Simulation summary

We ran DFT-HSE06 on gold on a lattice site adjacent to sodium at an interstitial site (Au_Si–Na_i) in diamond cubic elemental silicon (Fd-3m) (charge -1, spin 1/2, about C1 symmetry, nucleus: Si with 4 Si at 2.33 to 2.36 Å, 5.94 Å from the atom with the most spin) (remark: the isotropic part lacks core polarization) and found that its isotropic HFCC of ²⁹Si is -22.6 MHz and its anisotropic part b of the silicon-29 hyperfine interaction (where A∥ = a + 2b) is -3.55 MHz.
We ran optB88-vdW//rev-vdW-DF2 on the reaction Si3H8* → SiH3SiHSiH3* + H* on Ni-terminated δ-Ni2Si(100) (axes b < a < c) precovered with 5.7 Cl per nm² (cell cross-section 1.05 nm^2) (remark: the same calculation in rev-vdW-DF2 missed its lab check on clean surfaces' barriers) and found that its reverse barrier height, Eb,rev, from products at infinite separation on the surface is 0.68 eV, its transition-state energy referenced to the vapor-phase reactant is -1.07 eV and its ΔΔE_TS (covered − clean, each vs. gas phase) is 1.66 eV.
When 4-layer GaS in the AbbA-BaaB-AbbA-BaaB stacking order (bottom-up stacking notation, uppercase anions) is calculated with r2SCAN+rVV10, the in-plane lattice constant held at the single-layer value is 3.576 Å.
When the recoil ejection of Hf from the surface of initially bare amorphous HfO2, then modified (added HCl: 2.5 per nm²) (kick along the outward normal to the Hf atom, which has 5 Hf-O and 2 Hf-Cl bonds to the surface and lies 1.56 Å below the highest atom, 1.19 nm² cell at 0 K, one trajectory after a recoil of 19.06 eV, the departing fragment being the kicked atoms with any ligands that hung on them, less any that have broken away) is calculated with r2SCAN molecular dynamics (remark: may be off, as the trajectory didn't conserve energy well; a learned potential made the glass), the E_kin,n of the outgoing fragment at 11.8 fs is 17.38 eV, the E_kin,n of the outgoing fragment at 23.8 fs is 14.55 eV, the E_kin,n of the outgoing fragment at 37.3 fs is 11.64 eV, the E_kin,n of the outgoing fragment at 52.3 fs is 8.47 eV, the E_kin,n of the outgoing fragment at 70.3 fs is 5.15 eV and the E_kin,n of the outgoing fragment at 95.8 fs is 2.60 eV.
When SiCl3N(C(CH3)(NCH3))(CH3)* → Me-amd* + SiCl3* over NiSi(010), Ni/Si termination, axes b < a < c (Me-amd: N,N'-dimethylacetamidinate) is calculated with harmonic transition-state theory on r2SCAN+rVV10//rev-vdW-DF2 (remark: the same calculation in rev-vdW-DF2 missed its lab check on barriers; the saddle is mainly another motion than the bond's breaking), the log10(k_rev/s⁻¹) at 300 °C, per site at unit coverages is -9.5 and the common logarithm of the reaction probability per molecule striking the surface from the gas at 300 °C is -1.0.
When the reaction Si-N + HCl → Si-Cl + H-N of one molecule with one Si-N bond in vitreous Hf2Si2O5N2 (minimum encountered when sampling such bonds) is calculated with rev-vdW-DF2 on r2SCAN+rVV10 geometries (remark: the same calculation in r2SCAN+rVV10 missed its lab check on reaction energies; a learned potential made the glass; the search is unsure in glasses with a metal), the ΔE_rxn (vs. free molecule + empty glass, negative = favourable) is -0.91 eV.
We ran r2SCAN+rVV10 on the reaction N-SiH2(SiH3)* + NH3 → N-SiH2(NH2)* + SiH4 (co-reactant's ligand exchange; following N-H* + Si3H8 → N-SiH2(SiH3)* + SiH4; the grafted Si is bonded to one NH of the surface) on (0001) surface of β-Si3N4 covered with NH2 (6.0 nm⁻²) and NH (6.0 nm⁻²) (slab area 1.50 nm² per cell) (remark: not checked against measurements) and found that its E(pre-reaction complex) − E(surface) − E(gas-phase reactant) is -0.36 eV, its reaction energy with reactants and products at infinite separation is -0.57 eV, its reaction energy ΔE from non-interacting reactants to adsorbed products, desorption not included is -0.78 eV and its desorption energy of the gas-phase product is 0.21 eV.
We ran DFT-HSE06 on substitutional gallium on the silicon site adjacent to substitutional magnesium on the silicon site (GaSi–MgSi) in alpha-quartz silicon dioxide (P3221) (charge 0, spin 1/2, about C1 symmetry, nucleus: Mg with 4 O at 1.83 to 2.27 Å, part of the defect, 2.13 Å from the atom with the most spin) and found that its ²⁵Mg quadrupolar coupling constant CQ is -24.2 MHz, its η_EFG is 0.24, its integrated spin magnetization in the atom's Voronoi volume is -0.002 electrons, its l = 0 projected spin population in the atom's PAW sphere is -0.001 electrons and its p-projected spin magnetization within the atom's PAW sphere is -0.001 electrons.
We ran DD-RSH-CAM on Li on Al's site in Al4Sb3As (P-43m) (an ordered alloy) and found that its ZPL energy for electron capture by the -1 charge state is 0.93 eV, its Franck–Condon relaxation energy on electron trapping by the -1 charge state is 0.18 eV, its average vibrational quantum for electron capture by a centre of charge -1 is 32 meV, its lower bound on the electron–phonon coupling strength (Huang–Rhys S) for electron capture at defect charge -1 is 5.7, its classical barrier for electron capture by multiphonon emission at a center of charge -1 is 0.78 eV and its luminescence band maximum for radiative capture of an electron by the defect with charge -1 is 0.75 eV.
When an oxygen-site vacancy adjacent to an oxygen-site vacancy (VO–VO) in θ-aluminium oxide (C2/m) (charge -1, spin 1/2, on the O site with 3 Al at a mean 1.83 Å and the O site with 3 Al at a mean 1.79 Å, about C1 symmetry, nucleus: O with 3 Al at 1.79 to 1.87 Å, 4.2 Å from the atom with the most spin) is calculated with r2SCAN on HSE06 geometries, the ¹⁷O quadrupole coupling constant is 2.39 MHz and the integrated spin magnetization in the atom's Voronoi volume is 0.023 electrons.
We ran DFT-PBEsol on interstitial nitrogen diffusion in calcium difluoride (Fm-3m) (path: the lowest for long-range travel, charge +1) (remark: the supercell may bias an open shell's anisotropy; not checked against measurements) and found that its dE_m/dε for in-plane biaxial strain, (001) plane (ε > 0 in tension) is 3 meV/%, its smallest signed change in migration barrier per unit tensile strain over all orientations, uniaxial stress along [110] is -18 meV/% and its max. dE_m/dε over orientations (uniaxial stress ∥ [110], tensile ε > 0) is 20 meV/%.
We ran r2SCAN+rVV10 on the reaction F* + BF2* → BF3 (ligand's removal by a reducing agent's fragment; following BF3 → BF2* + F*; the grafted B is bonded to one Al of the surface) on bare Al(111) (1.10 nm² cell) and found that its change in activation barrier due to zero-point energy is -0.01 eV and its ΔZPE of reaction (to separated products) is 0.04 eV.